First-principles data

When the (010) surface of Sn2Si5C in Cm (7.7 Å film) is calculated with r²SCAN, the WF is 4.84 eV.
We ran DFT-LDA on the (001) surface plane of monoclinic Au₄Ba₃Cu₂ in C2/m, #12 (thickness t = 8.7 Å) and found that its WF is 2.65 eV.